DFT results

palladium ditelluride [Pa-3, no. 205], (001) surface plane, 10.0 Å film
functional: PET-OMat-S (machine-learned potential)
surface energy: 0.22 J/m2

CsCl-type SiCo [Pm-3m], (110) surface, 5.9 Å film
functional: PET-OMat-S (machine-learned potential)
surface energy: 0.85 J/m2

rhombohedral lanthanum gallium oxide [R-3c, no. 167], (11-20) surface plane, 5.5 Å film
functional: revPBE+D3(BJ)
remark: doubtful: it includes the strain energy of another functional's geometry
surface energy: 1.52 J/m2

rock salt zinc(II) oxide [Fm-3m, no. 225], (001) surface plane, 12.8 Å film
functional: DFT-PBE
remark: doubtful: it includes the strain energy of another functional's geometry
surface energy: 0.49 J/m2

LaAgCu [P-6m2, no. 187], (11-20) surface plane, 11.5 Å film
functional: DFT-PBE
surface energy: 0.99 J/m2

half-Heusler NiMnSb [F-43m], (110) surface, 6.2 Å film
functional: SevenNet-l3i5 (machine-learned potential)
surface energy: 1.26 J/m2

InGaAsSb [R3m, no. 160], (11-20) surface plane, 8.5 Å film
functional: DFT (LDA)
surface energy: 0.48 J/m2

NiAs-type nickel monotelluride [P6_3/mmc, no. 194], (10-10) surface plane, 13.8 Å film
functional: DFT (LDA)
remark: doubtful: it includes the strain energy of another functional's geometry
surface energy: 0.74 J/m2

W2Ta [P-3m1, no. 164], (10-10) surface plane, 15.8 Å film
functional: LDA (VWN)
remark: doubtful: it includes the strain energy of another functional's geometry
surface energy: 3.77 J/m2

ScAg2 [I4/mmm, no. 139], (110) surface plane, 12.6 Å film
functional: vdW-DF-cx
remark: doubtful: it includes the strain energy of another functional's geometry
surface energy: 1.49 J/m2

ordered Hg0.5Zn0.5S [P3m1, no. 156], (11-20) surface plane, 4.0 Å film
functional: DFT-PBE
surface energy: 0.14 J/m2

molybdenum(IV) oxide [Fd-3m, no. 227], (001) surface plane, 8.1 Å film
functional: r2SCAN+rVV10
remark: doubtful: it includes the strain energy of another functional's geometry
surface energy: 0.02 J/m2

CoPdGe [P4/nmm, no. 129], (100) surface plane, 7.1 Å film
functional: PET-OMat-S (machine-learned potential)
surface energy: 1.48 J/m2

CdP4 [P21/c], (010) surface, 10.2 Å film
functional: revPBE+D3(BJ)
remark: doubtful: it includes the strain energy of another functional's geometry
surface energy: 1.19 J/m2

In2Al3PAs4 [Imm2], (010) surface, 8.2 Å film
functional: PET-OMAD-S+D3(BJ) (machine-learned potential)
surface energy: 0.97 J/m2

lutetium orthotantalate [Pc, no. 7], (010) surface plane, 5.0 Å film
functional: revPBE
remark: doubtful: it includes the strain energy of another functional's geometry
surface energy: 0.31 J/m2

CeAgSb2 [P4/nmm], (100) surface, 6.5 Å film
functional: DFT-PBEsol
surface energy: 1.11 J/m2

titania(B), (001) surface plane, 6.3 Å film
functional: DFT-PBEsol
surface energy: 0.56 J/m2
measured: TiO2 (rutile, P42/mnm): mean surface energy = 2.2 J/m² (calorimetry)

monazite-type lead(II) chromate, (001) surface plane, 6.9 Å film
functional: AM05
remark: doubtful: it includes the strain energy of another functional's geometry
surface energy: 0.18 J/m2

hcp metallic rhodium [P6_3/mmc, no. 194], (11-20) surface plane, 8.2 Å film
functional: DFT (LDA)
remark: doubtful: it includes the strain energy of another functional's geometry
surface energy: 2.93 J/m2

WMoC [Pna2_1, no. 33], (010) surface plane, 9.1 Å film
functional: DFT-PBE
surface energy: 3.07 J/m2

Ga3Al2P4As [R3m], (11-20) surface, 7.9 Å film
functional: DFT-PBE
surface energy: 0.75 J/m2

ordered Zr0.25Ti0.75O2 [Cmmm, no. 65], (010) surface plane, 9.8 Å film
functional: rigid-ion Morse (force field)
surface energy: 1.85 J/m2

titanium monosilicide [Cmmm, no. 65], (010) surface plane, 8.4 Å film
functional: DFT-PBEsol
remark: doubtful: it includes the strain energy of another functional's geometry
surface energy: 1.40 J/m2

TaTiO4 [Cmmm, no. 65], (010) surface plane, 10.2 Å film
functional: MACE-MPA-0 (machine-learned potential)
surface energy: 0.49 J/m2

CoPtGeSi [P2_1, no. 4], (100) surface plane, 14.3 Å film
functional: DFT-PBEsol
surface energy: 0.94 J/m2

cotunnite hafnium dioxide, (001) surface plane, 13.0 Å film
functional: DFT (r2SCAN)
surface energy: 1.28 J/m2

elemental silver [R-3m, no. 166], (11-20) surface plane, 7.1 Å film
functional: PET-OMAD-S (machine-learned potential)
surface energy: 1.23 J/m2
measured: Ag (Fm-3m): mean surface energy = 1.12 J/m² (solid at melting point)

Li4GeSiS6 [Cm, no. 8], (010) surface plane, 17.7 Å film
functional: DFT-PBE
surface energy: 0.22 J/m2

ordered PbS0.5Se0.5 [P4/mmm, no. 123], (110) surface plane, 9.0 Å film
functional: PET-OMAD-S (machine-learned potential)
surface energy: 0.29 J/m2

caesium graphite [P6/mmm, no. 191], (10-10) surface plane, 8.6 Å film
functional: DFT-PBEsol
surface energy: 2.70 J/m2

NaCl-type lithium iodide, (110) surface plane, 10.5 Å film
functional: PET-MAD-S 1.6+D3(BJ) (machine-learned potential)
surface energy: 0.34 J/m2